HfVSe<sub>2</sub>Te<sub>2</sub> [Cm, no. 8]; rVV10; min. optical phonon freq. at Γ (imag. as negative) 69.24 cm⁻¹
W2Nb3Ni [Pmmm]; PBEsol; min. optical phonon freq. at Γ (imag. as negative) -45.96 cm⁻¹
Cd3PrBi2 [P-3m1]; MACE-MPA-0 (machine-learned potential); min. optical phonon freq. at Γ (imag. as negative) 41.63 cm⁻¹
NiFe<sub>3</sub>O<sub>6</sub> [Cmmm, no. 65]; CHGNet 0.3.0 (machine-learned potential) (remark: not the ground state); min. optical phonon freq. at Γ (imag. as negative) 72.48 cm⁻¹
Ga3S4 [C2/m]; PBEsol; min. optical phonon freq. at Γ (imag. as negative) 60.71 cm⁻¹
MgPbBi2 [P4/mmm]; PET-OMat-S (machine-learned potential); min. optical phonon freq. at Γ (imag. as negative) 19.89 cm⁻¹
LiAgIn<sub>2</sub>Se<sub>4</sub> [I-4, no. 82]; MACE-MPA-0 (machine-learned potential); min. optical phonon freq. at Γ (imag. as negative) 40.15 cm⁻¹
Sc<sub>2</sub>GaAlN<sub>4</sub> [I-4, no. 82]; r²SCAN; min. optical phonon freq. at Γ (imag. as negative) 230.8 cm⁻¹; one-third of the trace of the high-frequency dielectric tensor 5.692; polarization-averaged long-wavelength refractive index 2.386; n<sub>e</sub> − n<sub>o</sub> -0.023
TaCu [P2<sub>1</sub>/m, no. 11]; PET-OMat-S (machine-learned potential); min. optical phonon freq. at Γ (imag. as negative) 80.47 cm⁻¹
CaCdPH [R-3m]; MACE-MPA-0+D3(BJ) (machine-learned potential); min. optical phonon freq. at Γ (imag. as negative) 73.33 cm⁻¹
Cd2Hg4S3Se3 [P3m1]; Stillinger-Weber (force field); min. optical phonon freq. at Γ (imag. as negative) 27.42 cm⁻¹
MoPO5 [C2/c]; PBEsol; min. optical phonon freq. at Γ (imag. as negative) 68.06 cm⁻¹
Zr<sub>3</sub>Pt<sub>2</sub>NiGe<sub>3</sub> [P3m1, no. 156]; PBEsol; min. optical phonon freq. at Γ (imag. as negative) 70.79 cm⁻¹
Ta<sub>2</sub>Mo<sub>3</sub> [I4/mmm, no. 139]; PBEsol; min. optical phonon freq. at Γ (imag. as negative) 92.59 cm⁻¹
Ba6Pd5O15 [R32]; PET-OMat-S (machine-learned potential); min. optical phonon freq. at Γ (imag. as negative) -126.8 cm⁻¹
FePtNi<sub>14</sub> [Amm2, no. 38]; PBEsol; min. optical phonon freq. at Γ (imag. as negative) 94.40 cm⁻¹